Calculated properties

Task: estimate the r²SCAN result for Nb3NiAl3Si2 in No. 189.
Answer: λ at the reflectance dip 560 nm and reflectance at the dip 41 %

Task: estimate the r2SCAN+rVV10 result for AgTe2S in No. 8.
Answer: interband contribution to ε2 at 0.5 eV 8.5, interband contribution to ε2 at 0.75 eV 18, interband contribution to ε2 at 1 eV 26, interband contribution to ε2 at 1.25 eV 29, interband contribution to ε2 at 1.5 eV 30 and interband contribution to ε2 at 2 eV 20

Q: What does r2SCAN+rVV10 give for C20H44Li2N4 in No. 2?
A: The ⟨V_Bader⟩(Li) is 3.6 Å^3, the ⟨V_Bader⟩(C) is 8.1 Å^3, the ⟨V_Bader⟩(N) is 13.3 Å^3 and the ⟨V_Bader⟩(H) is 6.9 Å^3.

Task: estimate the r2SCAN+rVV10 result for AsN2Se2 in No. 12.
Answer: plasma energy ħω_p 2.99 eV, √⟨v_F²⟩ 4.37 ×10⁵ m/s, ρλ 29.4 ×10⁻¹⁶ Ω m², ħω_p,min 0.14 eV, Drude plasma energy (maximum over directions) 3.75 eV and ρλ product along the best axis 18.4 ×10⁻¹⁶ Ω m²

Q: What does r²SCAN give for Ti5Fe6Al in No. 71?
A: The elastic stiffness constant C11 is 353 GPa, the elastic stiffness constant C12 is 107 GPa, the elastic stiffness constant C13 is 161 GPa, the elastic stiffness constant C22 is 409 GPa, the elastic stiffness constant C23 is 105 GPa and the elastic stiffness constant C33 is 354 GPa.

Task: estimate the r²SCAN result for PdPtAl2 in No. 225.
Answer: bandgap calculated with spin–orbit coupling (SOC) 0.00 eV

Q: What does r²SCAN give for MoMnAlC in No. 164?
A: The largest local spin moment inside an integration sphere is 2.37 μ_B.

Q: What does r²SCAN give for LaAu6Zn6 in Immm?
A: The shear modulus G is 19.2 GPa, the E-modulus is 54.4 GPa, the Poisson's ratio σ is 0.42, the ρ is 12.7 g/cm3, the inverse volume compressibility is 107 GPa and the elastic anisotropy index Aᵁ is 3.7.

Task: estimate the r²SCAN result for Y4NS3 in No. 139.
Answer: minimum yttrium–nitrogen bond distance d_min 2.35 angstrom and minimum yttrium–sulfur bond distance d_min 2.69 angstrom

Q: What does r²SCAN give for YRh2B in No. 180?
A: The minimum rhodium–boron bond distance d_min is 2.07 angstrom and the minimum yttrium–boron bond distance d_min is 2.94 angstrom.

Q: What does r²SCAN give for TaNb2Al2 in No. 127?
A: The N(EF) with SOC is 0.34 per eV per atom and the E_coh (SOC) is 5.83 eV/atom.

Task: estimate the r²SCAN result for Pt7Zn3 in No. 12.
Answer: atomic volume 14.7 Å^3/atom